Computed values

Si3Ge2Sn in No. 8; vdW-DF2; theoretical bandgap energy 0.31 eV
MgLaSc2Pd4 in R-3m; HSE03; theoretical bandgap energy 0.00 eV